compound  space group  case  functional  remark  result
zinc-blende SiGe  F-43m  interstitial F atom, atomically ordered alloy, net magnetization 0 μB/cell (q = +1), 1 μB/cell (q = 0)  HSE06  the same atoms are lower as another defect; one charge is never the lowest (negative U)  configuration coordinate displacement ΔQ for the +1/0 transition 2.83 amu^½ Å; maximum displacement of any atom between the q = +1 and q = 0 geometries 0.31 Å
gas-phase dissociative ionization e⁻ + Sn(vinyl)2 → Sn(vinyl)⁺ + C2H3 + 2 e⁻  -  -  B2GP-PLYP-D3(BJ)//ωB97X-D3(BJ)  not checked against measurements  thermodynamic threshold energy at 0 K 9.51 eV
Ni8Bi8SI  P4  r2SCAN structure  HSE06  -  Fermi velocity averaged over the Fermi surface 4.73 ×10⁵ m/s
single copper atom on the (110) face of molybdenum  -  -  transition-state theory on RPBE with r²SCAN+rVV10's prefactor  the same calculation in r2SCAN+rVV10 missed its lab check on barriers  single-path hopping rate in the most favourable direction at 25 °C 3.4e+08 s⁻¹; single-path hopping rate in the most favourable direction at 100 °C 1.7e+09 s⁻¹; single-path hopping rate in the most favourable direction at 250 °C 1.1e+10 s⁻¹; single-path hopping rate in the most favourable direction at 400 °C 3e+10 s⁻¹
bare tungsten(110)  -  bis(cyclopentadienyl)dihydridomolybdenum adsorbed on a full inhibitor layer of bis(dimethylamino)dimethylsilane (bound by SiMe2(NMe2)2 → SiC4H12N* + C2H6N*; 1.3 per nm²), at a gas pressure of 10 Pa, in a 1.48 nm² simulation cell  transition-state theory on rev-vdW-DF2//r²SCAN+rVV10  not checked against measurements; with estimated vibrations  base-10 logarithm of the equilibrium fractional coverage of the intact adsorbate at 250 °C, without reactions -8.2
prereactive complex in the gas-phase abstraction reaction of Cl atoms with AlH(CH3)2 forming Al(CH3)2 and HCl  -  2S+1 = 2  PW6B95-D3(BJ)//ωB97X-D3(BJ)  not checked against measurements  H(298 K) − ΣH(free reactants, 298 K) -198.3 kJ mol⁻¹
zinc-blende GaAs  F-43m  Er on Ga's site, neutral, 1e20 defects/cm³  HSE06 (partly with r²SCAN force constants) + T-matrix and Boltzmann transport  the same calculation in r2SCAN missed its lab check; from a small supercell, whose images affect the defect strongly  mean phonon-defect scattering rate τ⁻¹ at a frequency of 0.5 THz 0.15 ns⁻¹; mean phonon-defect scattering rate τ⁻¹ at a frequency of 1 THz 5.8 ns⁻¹; mean phonon-defect scattering rate τ⁻¹ at a frequency of 1.5 THz 200 ns⁻¹; mean phonon-defect scattering rate τ⁻¹ at a frequency of 2 THz 97 ns⁻¹; mean phonon-defect scattering rate τ⁻¹ at a frequency of 3 THz 54 ns⁻¹; mean phonon-defect scattering rate τ⁻¹ at a frequency of 4 THz 6.6 ns⁻¹
an isolated pair of neutral Be and Cs atoms  -  lowest electronic state found, classical scattering by the repulsive part of the potential, by centre-of-mass energy  scalar-relativistic ωB97M-V  not checked against measurements  elastic momentum-transfer cross section Qm at 100 eV 2.94 Å²; elastic momentum-transfer cross section Qm at 300 eV 1.50 Å²; elastic momentum-transfer cross section Qm at 1000 eV 0.646 Å²; elastic momentum-transfer cross section Qm at 3000 eV 0.261 Å²
tantalum (Ta)  Im-3m  interstitial Ru atom  RPBE on r²SCAN geometries  not checked against measurements  dissolution energy of Ru, referenced to bulk Ru 2.99 eV
SiH3CH2CHCH2* → CH2CHCH2* + SiH3* over the Si-terminated (011) facet of RhSi (MnP-type structure, b < a < c)  -  -  rev-vdW-DF2  this method missed its lab check; it probably has a faster way to split  ETS − EIS, with the adsorbed reactant as initial state 1.60 eV; Ea,app (from the gas-phase reactant) 0.57 eV
gas-phase insertion Pt(MeCp)(CH3)3 + SiH2 → Pt(SiH2CH3)(MeCp)(CH3)2  -  -  transition-state theory with Eckart tunneling on r²SCAN-D4//ωB97X-D3(BJ)  the same calculation in ωB97M-V missed its lab check on rates; a lower saddle may exist; may be far slower at low pressure  log₁₀ of the second-order rate constant (cm³ molecule⁻¹ s⁻¹) in the infinite-pressure limit at 100 °C -11.9; log₁₀ of the second-order rate constant (cm³ molecule⁻¹ s⁻¹) in the infinite-pressure limit at 200 °C -12.5; log₁₀ of the second-order rate constant (cm³ molecule⁻¹ s⁻¹) in the infinite-pressure limit at 300 °C -12.9; log₁₀ of the second-order rate constant (cm³ molecule⁻¹ s⁻¹) in the infinite-pressure limit at 400 °C -13.1
gas-phase reaction SiCl(CH3)3 → SiCl(CH2)(CH3)2 + H  -  -  a collision-limit estimate on ωB97M(2)//PBE0-D3(BJ) with Lindemann falloff  not checked against measurements  log k upper limit (base 10, k in s⁻¹) at 300 °C and 100 Pa N2 -21.5
aqueous Si–N bond cleavage by F⁻ at a SiH-NH corner site of the Si4(NH)6 cage model of silicon nitride (other corners H-terminated)  -  explicit solvation by 3 further H2O, 1 mol dm⁻³ etchant, by an associative mechanism  ωB97M-V/SMD//B3LYP-D4  this method missed its lab check  relative electronic energy of the product complex (separated reactants set to zero) -117.2 kJ mol⁻¹
gas-phase dissociative ionization e⁻ + B(OMe)2 → B(OMe) + OCH3⁺ (rearranged) + 2 e⁻  -  -  ωB97M-V//ωB97X-D3(BJ)  not checked against measurements  thermodynamic threshold energy at 0 K 10.62 eV
reaction Ti(N(CH3)2)2(CH3)Cl* → Ti(N(CH3)2)2Cl* + CH3* on Al-terminated Al3Ti(110)  -  -  optB88-vdW//rev-vdW-DF2  the same calculation in rev-vdW-DF2 missed its lab check  ETS − EIS, with the adsorbed reactant as initial state 0.46 eV
pseudomorphic Nb on Al(100)  -  -  PBEsol  the same calculation in r2SCAN+rVV10 missed its lab check on wetting  energy change per atom on transferring metal from its unstrained bulk to monolayer 1 (negative when it wets) 0.55 eV; differential formation energy per atom of monolayer 2 (reference: unstrained bulk metal) 0.11 eV; differential formation energy per atom of monolayer 3 (reference: unstrained bulk metal) 0.16 eV; Δγ = (EML/sub − E_sub − N E_bulk)/A 1.10 J/m2; overlayer-to-subsurface energy difference per atom, E_sub − E_surf, for the first ML capped by one substrate layer -0.90 eV
6R-calcium disilicide  R-3m  -  PBEsol  not checked against measurements  EPC constant λ 0.197; λtr (∥ a) 0.210; λtr,c 0.157; ω_log 23.6 meV
gas-phase reaction Mo(CH2CHCH2)Cp(CO)2 → Mo(CH2CHCH2)(CO)2 + Cp  -  -  a collision-limit estimate on PBE0-D3(BJ) with Lindemann falloff  not checked against measurements; a ground state's spin is unsure  log k upper limit (base 10, k in s⁻¹) at 300 °C and 100 Pa N2 -20.9
adsorbed CH3C(CH2)NH on Si-terminated NiSi2(111)  -  -  RPBE//rev-vdW-DF2  the same calculation in rev-vdW-DF2 missed its lab check  ΔEf (vs. CH4(g), NH3(g), H2(g)) 3.26 eV
(111) surface of TiN with a full oxygen overlayer where the next nitrogen layer would lie and hydrogen on every third oxygen atom  -  Cl atom (bonded to Ti; one of 4 alike) of intact adsorbed TiCl4, surface concentration Γ = 1.08 nm⁻²  r²SCAN+rVV10  an idealized termination  interatomic distance between bonded Cl and Ti atoms 2.24 Å; Δz above the uppermost heavy atom of the adsorbate-free surface 2.7 Å
surface reaction CH3NC(CH3)NCH2(ads) + O(ads) → CH3NC(CH3)NCH(ads) + OH(ads) on Ni(111)  -  -  harmonic transition-state theory on rev-vdW-DF2  this method missed its lab check on barriers  common logarithm of the rate constant of the forward reaction in s⁻¹ per site, at 200 °C and unit coverages 1.6; common logarithm of the rate constant of the forward reaction in s⁻¹ per site, at 300 °C and unit coverages 3.7; common logarithm of the rate constant of the forward reaction in s⁻¹ per site, at 400 °C and unit coverages 5.2; log10 of the reverse reaction rate per site in s⁻¹ at unit coverages and 300 °C 4.2
romarchite (tin monoxide)  -  La replacing Sn, growth conditions chosen to minimise the dopant's formation energy, chemical potentials of -5.58 eV (La) and 0 eV (Sn) referenced to the elements  r²SCAN+rVV10 with HSE06 band edges + a hydrogenic model with r²SCAN's band mass  an unsure finite-size correction; not checked against measurements  defect formation energy ΔHD,q (q = 0, EF = EV) 1.83 eV
Ir  Fm-3m  free-standing 1.68 nm diameter [100] nanowire, 60 atoms per repeat, 300 K, current along the wire  r2SCAN  not checked against measurements; the k-mesh may miscount a channel  ballistic conductance at -0.2 eV relative to the Fermi level 26.3 G₀; ballistic conductance at -0.1 eV relative to the Fermi level 30.5 G₀; ballistic conductance at +0.1 eV relative to the Fermi level 26.6 G₀; ballistic conductance at +0.2 eV relative to the Fermi level 32.0 G₀
P21/c-phase Hf0.5Zr0.5O2 with 6.25% of cation sites Al, 3.12% of cation sites Ce and 1.56% of O sites vacant to compensate charge  -  σ = 0, single SQS configuration, Zr15Hf14Al2CeO63  PBEsol  -  ⟨ε^S⟩, static relative permittivity 20.2; lowest principal static dielectric constant at constant strain 17.2; second-largest principal static permittivity at constant strain 21.5; largest principal low-frequency dielectric constant, clamped (fixed strain) 22.0
gas-phase DEA channel Ta(NH2) + e⁻ → Ta⁻ + NH2  -  -  CCSD(T)//ωB97X-D3(BJ)  not checked against measurements; an atom's spin-orbit lowering may be too small  thermodynamic threshold energy at 0 K 3.92 eV
the second transition state in the aqueous cleavage of the Si-N bond of Si(OSiH3)2(NH2)-NHSiH3 (a cluster model of silicon oxynitride) by water  -  3 further explicit waters, in pure water, associative path; at this point: 2 H transfers  ωB97M-V/SMD//B3LYP-D4  -  Si-N Wiberg bond order (bond to the leaving group) 0.52; intrinsic atomic orbital partial charge on the central silicon atom 1.83 e; IAO charge on the leaving N -1.03 e
diamond cubic Si  Fd-3m  interstitial Zn, charge +1, spin 1/2, about Td symmetry, nucleus: Si with 4 Si at 2.36 Å, 7.08 Å from the atom with the most spin, mean of 4 alike  PBEsol on HSE06 geometries  probably depends on the cell's size  Voronoi spin population of the atom 0.001 electrons
bare α-quartz SiO2(0001), closed by siloxane bridges  -  band of the antisymmetric C-H stretch of CH3 bonded to C (mixed with the C-H stretch of CH2 bonded to C and N; the lower in wavenumber of 2 such; 8 modes per cell) at the reacting site after the step Hf(NEtMe)4 → Hf(NEtMe)3* + NEtMe*, 1.4 nm² cell  r²SCAN+rVV10  such values missed their lab check in r2SCAN+rVV10; the product may have lower forms  intensity-weighted mean harmonic frequency 3092 cm-1; anharmonic frequency (Morse estimate) 2964 cm-1; harmonic band position after H → D exchange 2288 cm-1
gas-phase reaction CrO2(OiPr)2 → CrO2(OH)(OiPr) + propene  -  -  PBE0-D3(BJ)  not checked against measurements  ΔH_rxn at 298 K 89.1 kJ mol⁻¹; reaction entropy ΔSr (298 K, 1 bar) 189 J/(mol K)
gas-phase dissociative electron attachment e⁻ + MgCl(NEt2) → Mg(NEt2) + Cl⁻  -  -  PBE0-D3(BJ)//ωB97X-D3(BJ)  not checked against measurements  thermodynamic threshold energy at 0 K 1.27 eV
wurtzite GaN  P63mc  Si on Ga's site next to a vacancy of Ga, charge +1, spin 3/2, about C1 symmetry, nucleus: Ga with 4 N at 1.93 to 1.94 Å, 1.94 Å from the atom with the most spin  HSE06  a state with opposed spins is lower; the ground state is unsure  CQ(⁶⁹Ga) 11.0 MHz; η_EFG 0.45; Voronoi spin population of the atom -0.003 electrons; atomic s spin population ρs (PAW sphere) -0.006 electrons; spin-up minus spin-down p occupation in the atom's PAW sphere -0.011 electrons; Nd↑ − Nd↓ in the atom's PAW sphere 0.010 electrons
gaseous CuH(vtms)  -  name: hydrido(vinyltrimethylsilane)copper  PBE0-D3(BJ)//ωB97X-D3(BJ)  not checked against measurements; the double hybrid and the other functionals disagree  vertical ionization potential 8.20 eV